DFT results

Compound; Space group; Theory; Remark; Result
RhSi3P2; P1; DFT-r2SCAN; signs depend on the cell's orientation; "linear EO (Pockels) coefficient r61 0.49 pm/V; linear EO (Pockels) coefficient r22 -0.37 pm/V; linear EO (Pockels) coefficient r11 -0.33 pm/V; linear EO (Pockels) coefficient r42 -0.28 pm/V; linear EO (Pockels) coefficient r23 -0.25 pm/V; linear EO (Pockels) coefficient r21 0.20 pm/V"
Ag2ScGaSe4; I-4; r2SCAN and r2SCAN+rVV10; signs depend on the cell's orientation; "linear EO (Pockels) coefficient r41 -6.25 pm/V; linear EO (Pockels) coefficient r63 -6.03 pm/V; linear EO (Pockels) coefficient r13 1.30 pm/V; linear EO (Pockels) coefficient r51 1.26 pm/V"